| crystal | system | functional | remark | total electron ionization cross section at 100 eV [Å²] | total electron ionization cross section at 200 eV [Å²] | total electron ionization cross section at 500 eV [Å²] | total electron ionization cross section at 1000 eV [Å²] |
|---|---|---|---|---|---|---|---|
| gaseous AsH2(NH2) | name: aminoarsine | binary-encounter-Bethe (BEB) theory on G0W0 levels//ωB97X-D3(BJ) | not checked against measurements | 7.32 | 5.58 | 3.17 | 1.89 |
| gaseous CF3CF=CHF | name: (Z)-1,2,3,3,3-pentafluoropropene | binary-encounter-Bethe (BEB) theory on G0W0 levels//ωB97X-D3(BJ) | not checked against measurements | 10.7 | 9.78 | 6.46 | 4.11 |
| gaseous SiMe2F2 | name: difluorodimethylsilane | binary-encounter-Bethe (BEB) theory on G0W0 levels//ωB97X-D3(BJ) | not checked against measurements | 10.6 | 8.89 | 5.46 | 3.37 |
| gaseous HfCl3(OCH2CF3) | name: trichloro(2,2,2-trifluoroethoxo)hafnium | binary-encounter-Bethe (BEB) theory on G0W0 levels//ωB97X-D3(BJ) | not checked against measurements | 21.9 | 18.2 | 11.1 | 6.83 |